LAK on r2SCAN geometries predicts that an In atom (bonded to 6 O; 3.66 Å from the defect) at interstitial H (charge -1; as H on metal; nearest metals In at 1.8 Å, In at 1.9 Å, Zn at 2.6 Å, Ga at 2.8 Å and In at 3.4 Å) in underdense amorphous InGaZnO$_4$ of density 5.24 g/cm³ (remark: such values missed their lab check, which had only other elements; a learned potential made the glass; usually not the lowest form at this charge; includes a lasting rearrangement of the glass; the sign means little, as η is near 1) has a ¹¹⁵In nuclear quadrupole coupling constant (C_Q) of -245 MHz.